First-principles data

formula	space group	case	theory	remark	result
AlCo2Ni	P4/mmm, tetragonal	-3% axial strain in the [110] direction	DFT (LDA)	without LO-TO splitting	highest Γ-point phonon frequency 402 1/cm
CrRh2	P63/mmc, hexagonal	+2% biaxial strain parallel to (11-20)	hybrid DFT (HSE06)	-	cell volume per atom 13.2 Å³ per atom
CaO3	Aea2, orthorhombic	-	hybrid DFT (HSE06)	-	computed VBM–CBM gap 4.77 eV
Be5Hf	P6/mmm	-	PET-OMAD-S (machine-learned potential)	-	cell volume per atom 10.1 Å³ per atom